DFT results

When Sn4TeSeS6 [C2] (2 + 2 superlattice) is calculated with r²SCAN, the Se–neighbour distance averaged over the 2 closest atoms is 2.534 angstrom and the Te–neighbour distance averaged over the 2 closest atoms is 2.741 angstrom. We ran PET-OMAD-S+D3(BJ) (machine-learned potential) on a sheet of lead diiodide (bilayer, parallel stacking, I above subsurface I) and found that its interlayer binding energy of the bilayer is 0.323 J/m^2. When ordered W₀.₅Mo₀.₅SeS [P6̄m2, hexagonal] (superlattice with a 2 + 2 repeat) is calculated with DFT-LDA, the me* is 0.64 m_0. We ran HSE on a sheet of BiSbSe₃ (bilayer, 180° twist, Se above subsurface Se) and found that its theoretical smallest valence-to-conduction band gap at the same k-point is 0.898 eV.